compound	symmetry	case	functional	remark	result	measured
wurtzite magnesium telluride (11-20)	-	slab thickness = 11.4 Å	HSE06@PBE	-	ionization energy 6.3 eV	-
ordered GeS0.5Te0.5	Cm, #8	In on the Ge site (In_Ge) (site 4 of 4), substitution level 1/16	GGA-PBEsol	-	calculated energy of the lowest unoccupied state relative to the highest occupied state 0.000 eV	-
WTe2	-	Mo substituting for W in a sheet, 1 in 12	HSE06	-	calculated largest eigenvalue gap in the neighborhood of the Fermi level 1.706 eV; calculated energy of the lowest unoccupied state relative to the highest occupied state 1.706 eV	-
In3AlGa2P3As3	P31m, #157	neutral antisite In on the P sublattice (In_P), 36-atom host supercell	GGA-PBE	-	average outward movement of the atoms coordinating the defect site 0.172 Å; largest displacement of a host atom 0.254 Å	-
Pb2LaNbO6	Pmm2, #25	-	GGA-PBEsol	-	mean atomic volume 17 Å^3/atom	-
antimony trisulfide (Sb2S3)	Pnma, #62	atomically thin sheet, layer count 1	GGA-PBE	-	ionization energy 5.6 eV	-
ZrMoS4	P-6m2, #187	Bi on the Mo site (Bi_Mo), substitution level 1/4	LDA	-	D(E) averaged from about 0.4 eV below to about 0.4 eV above EF 0.394 states/eV per atom	-
W5Mo (010)	Cmmm, #65	slab thickness = 6.8 Å	rSCAN	doubtful: it includes the strain energy of another functional's geometry	E_surf 3.5 J/m^2	-
AlB2-type niobium diboride	P6/mmm, #191	Hf on the Nb site (Hf_Nb), +1.2% (0001) epitaxial strain, dopant fraction 1/8	TPSS	doubtful: it includes the strain energy of another functional's geometry	substitution energy E_sub -1.1 eV	-
ordered Cd0.8Hg0.2Te	R3m, #160	-	GGA-PBEsol	-	lowest ω_opt(Γ) (< 0 if imaginary) 17.84 cm^-1	-
LiSn2As2 (11-20)	R-3m, #166	slab thickness = 4.0 Å	GGA-PBEsol	-	D(E) averaged from about 0.2 eV below to about 0.2 eV above EF 0.276 states/eV per atom	-
ordered NiGe0.25Si0.75	Amm2, #38	Al on the Si site (Al_Si) (6-fold site), Al doping level: 8.33%	LDA	-	D(E) averaged from about 0.4 eV below to about 0.4 eV above EF 0.276 states/eV per atom	-
zinc-blende aluminum antimonide (110)	-	slab thickness = 13.1 Å	HSE06@PBE	-	electron affinity 3.9 eV	electron affinity 3.65 eV (single crystal, (110) face, photoelectric threshold minus gap)
zinc (Zn)	-	(10-10)-oriented slab, about 11 Å thick, with indium in place of the outermost zinc	GGA-PBEsol	-	electron work function 3.7 eV	-
magnesium oxide (MgO)	Fm-3m, #225	(001) surface, slab thickness = 8.5 Å	LDA	-	electron affinity 1.8 eV	MgO (Fm-3m): electron affinity 1 eV
Mn2CoPd	P4/mmm	-	r²SCAN	-	total magnetic moment per atom 2.3 μB per atom	-
Nb2MoN3	Cmcm, #63	-	GGA-PBE	doubtful: it includes the strain energy of another functional's geometry	heat of formation -0.9 eV per atom	-
ordered CdS0.75Se0.25 (010)	Cm, #8	slab thickness = 10.6 Å	GGA-PBE	-	ionization energy 6.0 eV	-
α′-CoFe	-	Sn on the Fe site (Sn_Fe), substitution level 1/16	SevenNet-0 (machine-learned potential)	-	substitution energy E_sub 0.9 eV	-
In3Sn	Fm-3m, #225	-	r²SCAN	-	heat of formation 0.1 eV per atom	-
HfNiGe2	Pmn21	-	GGA-PBEsol	-	D(E) averaged from about 0.2 eV below to about 0.2 eV above EF 0.383 states/eV per atom	-
ordered In0.5Ga0.5As0.5Sb0.5	P3m1, #156	Se on the Sb site (Se_Sb), substitution level 1/9	GGA-PBE	-	a-axis lattice constant 4.382 Å; unit-cell edge length c 7.141 Å; mean dopant-site bond length (CN = 4) 2.713 Å; volumetric strain based on volume per atom -0.230 %	-
Cu5Zn2 (11-20)	R-3m, #166	slab thickness = 3.9 Å	GGA-PBE	-	E_surf 1.4 J/m^2	-
ordered InSe0.5S0.5	Cm, #8	atomically thin sheet, 2L	PBE+D3(BJ)	-	calculated minimum vertical band gap 1.849 eV	-
ordered Zr0.5Ti0.5N	R-3m, #166	-	r²SCAN	-	D(E) averaged from about 0.2 eV below to about 0.2 eV above EF 0.393 states/eV per atom; Fermi-surface average of vF 6.804 10⁵ m/s	-
2H-gallium(II) sulfide	-	-	PBE+D3(BJ)	-	hole eff. mass (directional harmonic avg.) 0.408 m_e	-
NbRu2Al	P4/mmm, #123	neutral Al monovacancy (V_Al), 32-atom cell, chemical potentials of the pure elements	LDA	-	formation energy E_f 3.7 eV	-
HfPt2Se6	C2/m	sheet, 2 layers	MACE-MPA-0+D3(BJ) (machine-learned potential)	-	cleaving energy 0.6 J/m^2	-
K3Ta2NbO9	P-3m1, #164	-	RPBE	-	calculated largest eigenvalue gap in the neighborhood of the Fermi level 1.960 eV; calculated energy of the lowest unoccupied state relative to the highest occupied state 1.960 eV	-
Nb2CP	P63/mmc	neutral Nb vacancy, 32-atom cell	r²SCAN	-	D(E) averaged from about 0.4 eV below to about 0.4 eV above EF 0.266 states/eV per atom	-
ordered In0.5Ga0.5AlSb0.5As2.5	Cm, #8	-	GGA-PBEsol	-	heat of formation -0.2 eV per atom	-
PdPtTe2	R3m	-	LDA	doubtful: it includes the strain energy of another functional's geometry	heat of formation -0.2 eV per atom	-